Calculated properties

We ran HSE06@PBE on Va_Sn⁰ in monoclinic H₄SnN₂F₂ (space group C2/m, no. 12) (36-atom supercell) and found that its calculated HOMO-LUMO gap is 1.919 eV, its net μ_spin per cell is 4 Bohr magnetons and its highest spin magnetic moment among all atomic sites is 0.314 Bohr magnetons.